DFT results

rev-vdW-DF2 predicts that atomic O on the Si-terminated hexagonal MoSi2(10-11) surface (the most weakly bound atom of an adsorbed layer of 5.6 O atoms/nm² (4 per cell), with the others left on the surface, most stable site) has a maximal host-lattice displacement u_max produced jointly by all O atoms in the cell of 0.64 Å and a total host strain energy E_strain from all O atoms in the cell of 1.40 eV. rev-vdW-DF2 predicts that the TS geometry for migration of atomic nitrogen into Mo(100) (N at 1.3 at./nm², between its strongest binding sites 0 to 2.15 Å and 2.15 to 4.3 Å under the surface) has a max. host atom displacement of 0.36 Å and a host-lattice distortion energy E_dist of 1.22 eV. rev-vdW-DF2 gives interstitially dissolved N in the subsurface region of CoSi(100) terminated by Co and Si (1.3 N atoms/nm², lowest-energy site 2.15–4.3 Å below the surface) a max. host atom displacement of 0.51 Å and a host-lattice distortion energy E_dist of 1.53 eV. rev-vdW-DF2 gives the transition state for diffusion of O into the stepped Ru(10-15) surface (end states: most stable surface site and most stable subsurface site down to 2.15 Å, moving atom: the most weakly adsorbed of 15 O per cell (14.8 nm⁻²), others remain adsorbed) (remark: the highest saddle may be that of a move along the surface) a maximal host-lattice displacement u_max produced jointly by all O atoms in the cell of 1.51 Å and a total host strain energy E_strain from all O atoms in the cell of 4.58 eV. rev-vdW-DF2 gives the transition-state structure for S diffusing into IrSi(011) (Si termination) (axes b < a < c, 1.3 S atoms/nm², between its most stable site on the surface and that up to 2.15 Å deep) (remark: a whole plane shifted sideways, so it may depend on the slab's size; the saddle leads to a state with a displaced host atom) a max. host atom displacement of 1.45 Å and a host-lattice distortion energy E_dist of 3.37 eV. rev-vdW-DF2 gives subsurface interstitial O under the Co/Si-terminated CoSi2(110) surface (the most weakly bound atom of an adsorbed layer of 4.9 O atoms/nm² (4 per cell), with the others left on the surface, most stable site up to 2.15 Å deep) (remark: a whole plane shifted sideways, so it may depend on the slab's size) a maximal host-lattice displacement u_max produced jointly by all O atoms in the cell of 0.73 Å and a total host strain energy E_strain from all O atoms in the cell of 3.58 eV. rev-vdW-DF2 predicts that W(110) with subsurface interstitial O (O coverage 10.5 atoms/nm² (6 per cell), most weakly bound atom at its most stable subsurface site within 2.15 Å of the surface, the rest staying adsorbed) has a maximal host-lattice displacement u_max produced jointly by all O atoms in the cell of 0.40 Å and a total host strain energy E_strain from all O atoms in the cell of 1.76 eV. rev-vdW-DF2 gives the transition state for diffusion of N into the Si/Ti-terminated C54-TiSi2(131) surface (axes a < b < c, 1.4 N atoms/nm², between its most stable site up to 2.15 Å deep and that 2.15 to 4.3 Å deep) a max. host atom displacement of 0.33 Å and a host-lattice distortion energy E_dist of 0.87 eV. rev-vdW-DF2 gives atomic H on the Si-terminated Mo3Si(110) surface (the most weakly bound atom of an adsorbed layer of 10.3 H atoms/nm² (7 per cell), with the others left on the surface, most stable site) a maximal host-lattice displacement u_max produced jointly by all H atoms in the cell of 0.21 Å and a total host strain energy E_strain from all H atoms in the cell of 0.71 eV. rev-vdW-DF2 predicts that P adsorbed on Pt(111) (2.1 P atoms per nm², energetically preferred site) has a max. host atom displacement of 0.12 Å and a host-lattice distortion energy E_dist of 0.16 eV. rev-vdW-DF2 predicts that subsurface interstitial F under the Si/Ti-terminated TiSi(210) surface (axes b < c < a, the most weakly bound atom of an adsorbed layer of 10.3 F atoms/nm² (10 per cell), with the others left on the surface, most stable site up to 2.15 Å deep) (remark: metastable, as a structure with a displaced host atom lies over 1 eV lower) has a maximal host-lattice displacement u_max produced jointly by all F atoms in the cell of 0.66 Å and a total host strain energy E_strain from all F atoms in the cell of 2.93 eV. rev-vdW-DF2 predicts that atomic B on the TiN(100) surface (1.4 B atoms per nm², energetically preferred site) has a max. host atom displacement of 0.11 Å and a host-lattice distortion energy E_dist of 0.36 eV.